formula  space group  method  result
Y4ZnS2  Cmcm  r2SCAN, harmonic  lowest optical phonon at Γ (negative if imaginary) by r2SCAN 32 cm⁻¹; highest phonon at Γ without the LO shift by r2SCAN 301 cm⁻¹; lowest phonon among the waves that double the cell (negative if imaginary) by r2SCAN 23 cm⁻¹; most imaginary phonon (negative, or 0 if there is none) by r2SCAN 0 cm⁻¹; top of the phonon spectrum by r2SCAN 303 cm⁻¹; mean phonon frequency by r2SCAN 168 cm⁻¹
CaBeSi2As4  I-4  AMSET without the carriers' screening of phonons (r2SCAN's bands fitted to HSE06's, with spin-orbit coupling)  share of polar phonons in the pure crystal's scattering of holes at 900 K 87 %; ratio of the best axis's peak power factor with holes at 900 K by AMSET to the worst axis's at that doping 1.4; peak power factor with holes at 900 K by AMSET along the best axis 18.9 μW/(cm K²); conductivity with 10¹⁹ holes per cm³ at 900 K by AMSET 3 S/cm; mobility with 10¹⁹ holes per cm³ at 900 K by AMSET 2 cm²/(V s)